{"compound": "zinc-blende GaAs", "space_group": "F-43m", "system": "complex formed by an interstitial H atom and a Se dopant on an As site, charge state 0, C_3v symmetry", "method": "PBEsol at r²SCAN's lattice", "defect bond length d_H-Ga from a single-k-point calculation in the 64-site supercell [Å]": 1.635}